Calculated properties

## the reaction Hf(N(CH3)2)* + H* → Hf* + HN(CH3)2* on Si-terminated HfSi(210) (axes b < c < a)
harmonic transition-state theory on rev-vdW-DF2 results
remark: this method missed its lab check on barriers; only an estimate, as no saddle converged
log10(k_rev/s⁻¹) at 300 °C, per site at unit coverages: 7.0

## NbCl* + H* → Nb* + HCl* on the silicon-terminated (10-12) surface of NbSi2
harmonic transition-state theory on optB88-vdW//rev-vdW-DF2 results
remark: the same calculation in rev-vdW-DF2 missed its lab check on barriers; the surface itself rearranges
log10(k_rev/s⁻¹) at 300 °C, per site at unit coverages: 9.2

## elementary step Al(C2H5)2* + RuF5* → Al(C2H5)2F* + RuF4* on Al-terminated RuAl(100)
harmonic transition-state theory on optB88-vdW//rev-vdW-DF2 results
remark: the same calculation in rev-vdW-DF2 missed its lab check on barriers
log10(k_rev/s⁻¹) at 300 °C, per site at unit coverages: -11.7

## the reaction SiBr2I* → SiBrI* + Br* on Si-terminated C49-TiSi2(021) (axes a < c < b)
harmonic transition-state theory on optB88-vdW//rev-vdW-DF2 results
remark: the same calculation in rev-vdW-DF2 missed its lab check on barriers; the surface itself rearranges; the barrier may be far too high, as the path may not begin at the reactant's lowest pose
log10(k_rev/s⁻¹) at 300 °C, per site at unit coverages: 3.1

## reaction Rh(EtCp)(cod)* → Rh(cyclo[CH2CH2CHCHCH2CHCHCH])(EtCp)* + H* on Rh(111), cod: 1,5-cyclooctadiene
harmonic transition-state theory on RPBE//rev-vdW-DF2 results
log10(k_rev/s⁻¹) at 300 °C, per site at unit coverages: 3.9
log10 of the reaction probability per gas-surface collision at 300 °C: -14.5

## reaction TiCpCl3* + Al* → TiCpCl2* + AlCl* on Al-terminated Al3Ti(110)
harmonic transition-state theory on RPBE//rev-vdW-DF2 results
remark: a lower path, on which other bonds change too, may exist
log10(k_rev/s⁻¹) at 300 °C, per site at unit coverages: -3.3

## elementary step Mo(CO)5* → Mo(CO)4* + CO* over the Si termination of hexagonal MoSi2(10-11)
harmonic transition-state theory on optB88-vdW//rev-vdW-DF2 results
remark: the same calculation in rev-vdW-DF2 missed its lab check on barriers
log10(k_rev/s⁻¹) at 300 °C, per site at unit coverages: 3.6

## reaction Al(acac)* → Al* + acac* on Al-terminated θ-CuAl2(001) precovered with 10.9 O per nm², 1.46 nm² cell, acac: acetylacetonate
harmonic transition-state theory on RPBE//rev-vdW-DF2 results
remark: the surface itself rearranges; the layer has a lower arrangement that the search missed; the saddle has no imaginary mode on a rigid slab; counts from the reactant's rearranged layer; the top may be too high, as its layer is in a higher form than the reactant's; may include a further rebuilding of the surface; the barrier may be too low, as DFT didn't follow the whole path
log10(k_rev/s⁻¹) at 300 °C, per site at unit coverages: -12.2

## I2* → 2 I* on Al/Sc-terminated Al3Sc(111)
harmonic transition-state theory on optB88-vdW//rev-vdW-DF2 results
remark: the same calculation in rev-vdW-DF2 missed its lab check on barriers; no saddle, as the path falls straight to the products; a reactant or product has no intact minimum
log10(k_rev/s⁻¹) at 300 °C, per site at unit coverages: -6.5

## the reaction AlH2(N(CH3)3)* → AlH(N(CH3)3)* + H* on Al/Co-terminated CoAl(110)
harmonic transition-state theory on optB88-vdW//rev-vdW-DF2 results
remark: the same calculation in rev-vdW-DF2 missed its lab check on barriers
log10(k_rev/s⁻¹) at 300 °C, per site at unit coverages: 9.9

## bond-breaking step that turns adsorbed SiHCl3 into adsorbed SiCl3 plus hydrogen adatom on Co/Si-terminated CoSi(100)
harmonic transition-state theory on optB88-vdW//rev-vdW-DF2 results
remark: the same calculation in rev-vdW-DF2 missed its lab check on barriers; it probably has a faster way to split; an earlier saddle may be higher; further bonds break past the saddle
log10(k_rev/s⁻¹) at 300 °C, per site at unit coverages: 7.6
log10 of the reaction probability per gas-surface collision at 300 °C: 0.0

## the reaction Pt(CH3)(CO)* → Pt(CH3)* + CO* on Si-terminated PtSi(011) (axes b < a < c)
harmonic transition-state theory on optB88-vdW//rev-vdW-DF2 results
remark: the same calculation in rev-vdW-DF2 missed its lab check on barriers
log10(k_rev/s⁻¹) at 300 °C, per site at unit coverages: 10.0

## *Al(CH3)2I → *Al(CH3)2 + *I over Mo(110)
harmonic transition-state theory on rev-vdW-DF2 results
remark: this method missed its lab check on barriers; the path may rise further; only an estimate, as no saddle converged; a reactant or product has no intact minimum
log10(k_rev/s⁻¹) at 300 °C, per site at unit coverages: -6.6

## elementary step Ir(CH2CHCH2)3* + H* → Ir(CH2CHCH2)2* + CH3CHCH2* on Al/Ir-terminated IrAl(110)
harmonic transition-state theory on optB88-vdW//rev-vdW-DF2 results
remark: the same calculation in rev-vdW-DF2 missed its lab check on barriers; a bond is so stretched that an adsorbate may be little more than its pieces; only an estimate, as no saddle converged
log10(k_rev/s⁻¹) at 300 °C, per site at unit coverages: -15.3

## AlH2Br* dissociation to AlHBr* + H* on the (110) face of the γ phase of TiAl, Al-terminated
harmonic transition-state theory on rev-vdW-DF2 results
remark: this method missed its lab check on barriers
log10(k_rev/s⁻¹) at 300 °C, per site at unit coverages: 9.1
log10 of the reaction probability per gas-surface collision at 300 °C: 0.0

## reaction Cu(cod)* + O* → Cu(cyclo[CH2CH2CHCHCH2CHCHCH])* + OH* on Cu(111), cod: 1,5-cyclooctadiene
harmonic transition-state theory on rev-vdW-DF2 results
remark: this method missed its lab check on barriers
log10(k_rev/s⁻¹) at 300 °C, per site at unit coverages: 10.0

## the reaction SiFI2* → SiFI* + I* on Ni/Si-terminated NiSi(111)
harmonic transition-state theory on optB88-vdW//rev-vdW-DF2 results
remark: the same calculation in rev-vdW-DF2 missed its lab check on barriers; the surface itself rearranges; an adsorbate has partly split
log10(k_rev/s⁻¹) at 300 °C, per site at unit coverages: 6.7

## the reaction Ru(C2H5)Cp(CO)2* → Ru(cyclo[CCHCHCHCH])(C2H5)(CO)2* + H* on Ru(0001)
harmonic transition-state theory on r²SCAN+rVV10//rev-vdW-DF2 results
remark: the same calculation in rev-vdW-DF2 missed its lab check on barriers; a ligand is bound by another atom than usual
log10(k_rev/s⁻¹) at 300 °C, per site at unit coverages: -4.0

## scission of surface-bound WO(C2H4)Cl3 into surface-bound WOCl3 and C2H4 on W(110)
harmonic transition-state theory on optB88-vdW//rev-vdW-DF2 results
remark: the same calculation in rev-vdW-DF2 missed its lab check on barriers; the barrier may be far too high, as the path may not begin at the reactant's lowest pose; only an estimate, as no saddle converged
log10(k_rev/s⁻¹) at 300 °C, per site at unit coverages: -2.5

## Si2H6_ads + F_ads → SiH3SiH2_ads + HF_ads over IrSi(011) with Si termination (cell axes b < a < c)
harmonic transition-state theory on RPBE//rev-vdW-DF2 results
remark: an adsorbate has partly split; the path may rise further; only an estimate, as no saddle converged
log10(k_rev/s⁻¹) at 300 °C, per site at unit coverages: 7.3

## reaction of adsorbed Ta(CH3)F4 with adsorbed H to form adsorbed TaF4 and adsorbed CH4 on the Al-terminated (110) facet of Al3Ta
harmonic transition-state theory on r²SCAN+rVV10//rev-vdW-DF2 results
remark: the same calculation in rev-vdW-DF2 missed its lab check on barriers
log10(k_rev/s⁻¹) at 300 °C, per site at unit coverages: 1.1

## *Zn(C2H5)Cl → *Zn(C2H5) + *Cl over Ni(111)
harmonic transition-state theory on rev-vdW-DF2 results
remark: this method missed its lab check on barriers; no saddle, as the path falls straight to the products; a reactant or product has no intact minimum
log10(k_rev/s⁻¹) at 300 °C, per site at unit coverages: 9.6

## surface step HCOOH* + Cl* → HCOO* + HCl* on the (111) face of iridium
harmonic transition-state theory on rev-vdW-DF2 results
remark: this method missed its lab check on barriers; a lower minimum than the products' lies just after the saddle
log10(k_rev/s⁻¹) at 300 °C, per site at unit coverages: 13.1

## Ta(CH3)Cl2(ads) → Ta(CH3)Cl(ads) + Cl(ads) on Si-terminated TaSi2(10-12)
harmonic transition-state theory on optB88-vdW//rev-vdW-DF2 results
remark: the same calculation in rev-vdW-DF2 missed its lab check on barriers
log10(k_rev/s⁻¹) at 300 °C, per site at unit coverages: 9.0